{"compound": "GeClF3", "space_group": "Cmc21, orthorhombic", "system": "under 3 GPa", "method": "rVV10", "remark": "doubtful", "harmonic mean of the directional hole effective masses [m_e]": 2.374}
{"compound": "silver selenide Ag2Se3", "space_group": "Immm, orthorhombic", "method": "HSE06", "theoretical Eg [eV]": 0.00}
{"compound": "LaIrIn2 intermetallic", "space_group": "Cmcm, orthorhombic", "method": "r²SCAN+rVV10+SOC", "remark": "doubtful: it includes the strain energy of another functional's geometry", "E_form [eV per atom]": -0.61}
{"compound": "titanium cobalt phosphide TiCo2P2", "space_group": "I4/mmm, tetragonal", "method": "PBEsol", "E_form [eV per atom]": -0.88}